DFT results

Q: What does r2SCAN ΔSCF on r2SCAN+rVV10 geometries give for an I atom (bonded to Si; one of 3 alike) of intact adsorbed SiI4 on bare Si(100) in the p(2×2) buckled-dimer reconstruction (coverage 0.85 × 10¹⁴ cm⁻²) (remark: its lab check passed, but had no case like this; at best metastable, as a reacted form is lower; less sure, as electrons probably drifted into a level that the hole pulls down)?
A: The I 3d5/2 BE (vs. E_vac of the adsorbate-free surface, one-point calibration to experiment) is 625.31 eV.

Task: estimate the r²SCAN result for Si vacancy in W5Si3 in I4/mcm (remark: this method missed its lab check on diffusion in compounds).
Answer: effective E_f of the defect in stoichiometric material at 300 °C 0.74 eV

Q: What does scalar-relativistic r2SCAN give for a free pair of neutral silicon and tantalum atoms (for the lowest-energy unrestricted determinant found)?
A: The expectation value of the total spin-squared operator S² at r = 0.25 Å is 0.77, the expectation value of the total spin-squared operator S² at r = 0.3 Å is 0.77, the expectation value of the total spin-squared operator S² at r = 0.35 Å is 0.76, the expectation value of the total spin-squared operator S² at r = 0.4 Å is 0.75, the expectation value of the total spin-squared operator S² at r = 0.45 Å is 0.75 and the expectation value of the total spin-squared operator S² at r = 0.5 Å is 0.75.

Task: estimate the RPBE//rev-vdW-DF2 result for the reaction Rh(Me-amd)(CO)2(g) + [Al(CH3)2Cl]2(g) + 2 H2(g) → RhAl(s) + Al(Me-amd)Cl2(g) + 2 CO(g) + 4 CH4(g) (Me-amd: N,N'-dimethylacetamidinate) (remark: this method missed its lab check, putting depositions too far uphill).
Answer: reaction energy from total electronic energies -4.07 eV, reaction free energy ΔG(T = 200 °C, pi = 1 bar for each gas) -5.60 eV, reaction free energy ΔG(T = 300 °C, pi = 1 bar for each gas) -5.96 eV and reaction free energy ΔG(T = 400 °C, pi = 1 bar for each gas) -6.30 eV